An In atom (bonded to 6 O at 2.13 to 2.28 Å) (the higher in coupling of 2 such) in amorphous oxide of In and Zn in the atomic ratio 5:1 (quenched, defect-free, sample ID 5) was studied in LAK on r2SCAN geometries (remark: such values missed their lab check, which had only other elements; a learned potential made the glass), where its ¹¹⁵In C_Q equals 202 MHz.